First-principles data

gas-phase reaction InCp + HF → InF + CpH
functional: transition-state theory on ωB97M(2)//PBE0-D3(BJ)
remark: not checked against measurements; the barrier from the reactants' complex may be much higher
decadic logarithm of the rate per molecule (s⁻¹) at T = 200 °C with 100 Pa of the co-reactant: -0.2
decadic logarithm of the rate per molecule (s⁻¹) at T = 300 °C with 100 Pa of the co-reactant: 0.5
decadic logarithm of the rate per molecule (s⁻¹) at T = 400 °C with 100 Pa of the co-reactant: 0.9